| Formula | System | Functional | Remark | Al 2p3/2 XPS binding energy referred to the vacuum level of the surface before adsorption and calibrated to a single measured peak [eV] |
|---|---|---|---|---|
| hydroxylated α-Al$_2$O$_3$(0001) surface with 15.3 bridging OH groups per nm² | surface Al atom (bonded to 5 O; 1.4 Å below the adsorbate-free surface's top heavy atom) beside intact adsorbed PF5, coverage 0.73 per nm² | r²SCAN ΔSCF on r²SCAN+rVV10 geometries | its lab check passed, but had no case like this; its calibration, in a metal, may not carry over; at best metastable, as a reacted form is lower; a bond of the surface opens | 78.07 |